crystal, case, theory, remark, maximum penetration depth of Ar below the topmost surface atom (negative if above it) [angstrom], nearest approach of the impinging particle to any carbon atom [angstrom], maximum C recoil energy in the slab [eV]
(0001)-oriented graphite, "one impact of a neutral 14 eV Ar atom, incident at 60° from the normal, on a line that passes 1.79 Å from C at the top and 1.37 Å from C at the top, slab at 0 K", r2SCAN molecular dynamics, "one trajectory, not a mean", -1.91, 2.18, 0.68